DFT results

1. In4Sb3As (No. 215): PBE lattice parameter along the a axis 6.524 Å, density 5.378 g cm⁻³, average nearest-neighbor distance ⟨d_NN⟩ 2.778 Å
2. HoCo9Si2 (No. 141): PBE lattice parameter along the a axis 9.632 Å, c 6.260 Å
3. NiGaZn2 (No. 123), +0.5% biaxial strain in the (001) plane: PBE lattice parameter along the a axis 2.754 Å, c 7.648 Å, density 7.418 g cm⁻³, average nearest-neighbor distance ⟨d_NN⟩ 2.585 Å, smallest first-neighbour distance of nickel 2.529 Å, maximum distance from Ni to its first-shell neighbors 2.754 Å
4. NiAs-type manganese selenide: PBE lattice parameter along the a axis 3.785 Å, c 6.157 Å, density 5.823 g cm⁻³, average nearest-neighbor distance ⟨d_NN⟩ 2.673 Å, smallest first-neighbour distance of manganese 2.673 Å, maximum distance from Mn to its first-shell neighbors 2.673 Å [experimental value: a = 3.87, c = 6.3 Å (NiAs type, powder, 4.2 K, neutron diffraction); MnSe (Fm-3m): density = 5.45 g/cm³]